DFT results

Formula & System & Functional & Remark & In 1s binding energy shift in the initial-state approximation, relative to the In mean in the pristine film [eV] & In 1s binding energy shift in the initial-state approximation, relative to the same atom without the defect [eV] \\
\hline
amorphous In-Ga oxide (In:Ga = 2:1) & In atom (bonded to 4 O; to 5 O without the defect; 2.52 Å from the defect) at an O vacancy (charge +2; the missing O was bonded to 3 In and 1 Ga; nearest metals In at 2.3 Å, Ga at 2.4 Å, In at 2.5 Å, In at 3.2 Å and Ga at 3.5 Å) & r²SCAN & not checked against measurements; a learned potential made the glass; without the cell's charged background, about 0.2 eV higher per unit of positive charge; with the core hole its sign may differ & 0.45 & 0.30 \\
amorphous InZnO_x (In/Zn = 5/1) & In atom (neighbours O at 2.17, 2.17, 2.17, 2.18, 2.20 and 2.23 Å; nearest metal In at 3.06 Å; 3.67 Å from the defect) at an O vacancy (charge +2; the missing O was bonded to 3 In; nearest metals In at 2.3 Å, In at 2.5 Å, In at 3.0 Å, In at 3.6 Å and In at 3.7 Å) & r²SCAN & not checked against measurements; a learned potential made the glass; includes a lasting rearrangement of the glass; without the cell's charged background, about 0.2 eV higher per unit of positive charge; with the core hole its sign may differ & -0.13 & -0.40 \\
amorphous InZnO_x (In/Zn = 2/1) & In atom (bonded to 4 O and 1 H; to 5 O without the defect; 1.85 Å from the defect) at interstitial H (charge -1; as H on metal; nearest metals Zn at 1.8 Å, In at 1.9 Å, Zn at 2.3 Å, Zn at 2.9 Å and In at 3.5 Å) & r²SCAN & not checked against measurements; a learned potential made the glass; usually not the lowest form at this charge; without the cell's charged background, about 0.2 eV higher per unit of positive charge; with the core hole its sign may differ & 0.52 & 0.38 \\
a-In–Ga–Zn–O with cation ratio In:Ga:Zn = 10:1:1 & In atom (bonded to 6 O; 3.50 Å from the defect) at interstitial H (charge -1; as H on metal; nearest metals In at 1.9 Å, In at 2.1 Å, Ga at 2.3 Å, Ga at 2.6 Å and In at 2.8 Å) & r²SCAN & not checked against measurements; a learned potential made the glass; usually not the lowest form at this charge; without the cell's charged background, about 0.2 eV higher per unit of positive charge; with the core hole its sign may differ & -0.29 & 0.07 \\